With r2SCAN+rVV10, we obtain for HfI4 adsorbed on a full inhibitor layer of trimethoxy(propyl)silane (bound by Si(nPr)(OMe)3 → SiC6H15O3* + ½ H2; 1.9 per nm²) on bare (0001) face of ruthenium (1.57 nm² cell) a minimum I(molecule)–H(inhibitor) distance of 3.15 Å, a height of the precursor Hf atom above the topmost heavy atom of the undisturbed layer of 2.0 Å and a sum of the Bader net atomic charges over the adsorbed molecule of -0.07 e.